DFT results

- reaction PhEt* → cyclo[C(CHCH3)CHCHCHCHCH]* + H* on Ru(10-11), PhEt: ethylbenzene: rev-vdW-DF2 (remark: this method missed its lab check) forward activation barrier from the adsorbed reactant 0.11 eV, transition-state level on the energy profile, with the gas-phase reactant as zero -2.70 eV